Interstitial Mn in 3C-SiC [F-43m] (charge +2, 5 unpaired electrons, no free-carrier scattering, 1e20 defects/cm³) was studied in PBEsol (partly with r2SCAN force constants) + T-matrix and Boltzmann transport (remark: the same calculation in r2SCAN missed its lab check on dopants that give free carriers; the defect's scattering is probably a little low; leaves out scattering by the defect's spin or reorientation), where its mean phonon-defect scattering rate (2 THz) equals 0.42 ns⁻¹, its mean phonon-defect scattering rate (3 THz) equals 2.7 ns⁻¹, its mean phonon-defect scattering rate (4 THz) equals 12 ns⁻¹, its mean phonon-defect scattering rate (6 THz) equals 170 ns⁻¹, its mean phonon-defect scattering rate (8 THz) equals 140 ns⁻¹ and its mean phonon-defect scattering rate (12 THz) equals 110 ns⁻¹.